First-principles data

## orthorhombic Al3Sn (space group Cmmm, No. 65)
DFT-PBEsol results
density: 4.322 g/cm³
mean distance to the nearest neighbour: 2.971 Å
lattice constant a: 5.943 Å
lattice constant b: 8.364 Å
lattice constant c: 3.087 Å
mean distance from the Sn site to its 12 nearest neighbours: 3.005 Å

## rhombohedral Mo2VTaO11 (space group R3m, No. 160)
PBE+D3(BJ) results
density: 4.471 g/cm³
mean distance to the nearest neighbour: 1.776 Å
lattice constant a: 5.553 Å
lattice constant c: 25.02 Å
mean distance from the V site to its 6 nearest neighbours: 1.880 Å